First-principles data

Formula  Space group  System  Theory  Remark  Result
trigonal AlNiCu  P3m1, No. 156  -  HSE06  -  near-Fermi-level density of states (DOS, window half-width ≈ 0.2 eV) 0.383 states/eV per atom
Co4PtCu  P-6  -  HSEsol  -  near-Fermi-level density of states (DOS, window half-width ≈ 0.2 eV) 0.377 states/eV per atom; near-EF spin polarization -34.57 %; maximum spin magnetic moment on a single atom 2.184 μB
tetragonal ZnPd6Ta  P4/mmm, No. 123  at 3 gigapascals  LDA  -  near-Fermi-level density of states (DOS, window half-width ≈ 0.2 eV) 0.427 states/eV per atom
tetragonal RuTa  P4/mmm, No. 123  -  LDA  -  near-Fermi-level density of states (DOS, window half-width ≈ 0.2 eV) 0.998 states/eV per atom; average electron speed at the Fermi level 5.032 10⁵ m/s
orthorhombic FeMnGe  Pmmn, No. 59  -  LDA  -  near-Fermi-level density of states (DOS, window half-width ≈ 0.2 eV) 0.716 states/eV per atom; near-EF spin polarization -23.53 %; Hill shear modulus 59.86 GPa; polycrystalline Young's modulus (Hill) 160.4 GPa; maximum spin magnetic moment on a single atom 2.462 μB; MCA energy (positive for easy-axis anisotropy) -0.047 meV atom⁻¹
rhombohedral Pt2PdMg4  R-3m, No. 166  -  PBEsol  -  near-Fermi-level density of states (DOS, window half-width ≈ 0.2 eV) 0.319 states/eV per atom; Hill shear modulus 38.25 GPa; polycrystalline Young's modulus (Hill) 101.2 GPa; elastic tensor component C11 154.0 GPa; elastic tensor component C12 78.68 GPa; elastic tensor component C13 63.62 GPa
tetragonal GaNi5P  P4/mmm, No. 123  lattice fixed to that of Pd5GaP  HSEsol  -  near-Fermi-level density of states (DOS, window half-width ≈ 0.2 eV) 0.147 states/eV per atom
trigonal CoIrLaO6  P312, No. 149  at 4 gigapascals  PBEsol  doubtful  near-Fermi-level density of states (DOS, window half-width ≈ 0.2 eV) 0.456 states/eV per atom
cubic AgFr2Cl6  Fm-3m, No. 225  -  PBEsol  -  near-Fermi-level density of states (DOS, window half-width ≈ 0.2 eV) 0.529 states/eV per atom
Ti2Rh4NiPd  Cmmm  -  r2SCAN  -  near-Fermi-level density of states (DOS, window half-width ≈ 0.2 eV) 0.836 states/eV per atom
trigonal Ga2Pt2ScIn  P-3m1, No. 164  -  revTPSS  -  near-Fermi-level density of states (DOS, window half-width ≈ 0.2 eV) 0.448 states/eV per atom
IrPtNi3Al5  P4mm  +1.2% biaxial strain in the (001) plane  r2SCAN  -  near-Fermi-level density of states (DOS, window half-width ≈ 0.2 eV) 0.334 states/eV per atom; ΔE vs. the undeformed cell 2.152 meV atom⁻¹; half-trace of the in-plane stress tensor (compression negative) 2.374 GPa
tetragonal PtRu2Zr3  P4/mmm, No. 123  +3% (001) biaxial strain  r2SCAN-L  -  near-Fermi-level density of states (DOS, window half-width ≈ 0.2 eV) 0.913 states/eV per atom; half-trace of the in-plane stress tensor (compression negative) 3.898 GPa
orthorhombic Sn3PdPt2LaCa2  Amm2, No. 38  -  PBEsol  -  near-Fermi-level density of states (DOS, window half-width ≈ 0.2 eV) 0.507 states/eV per atom; Hill shear modulus 40.22 GPa; polycrystalline Young's modulus (Hill) 105.0 GPa; Poisson's ratio νH in the Hill approximation 0.306; aggregate compressional wave velocity VP 4.012 km s⁻¹; polycrystalline transverse sound velocity 2.121 km s⁻¹
CSi7  P-4m2  -3% uniaxial strain along [110]  GFN1-xTB (tight binding)  -  near-Fermi-level density of states (DOS, window half-width ≈ 0.2 eV) 0.043 states/eV per atom; ΔE vs. the undeformed cell 5.497 meV atom⁻¹; σ (uniaxial, tension positive) -2.985 GPa
monoclinic Sn2Si4GeC  Pm, No. 6  strained +1.12% in shear between [001] and [010]  HSE06  -  near-Fermi-level density of states (DOS, window half-width ≈ 0.2 eV) 0.035 states/eV per atom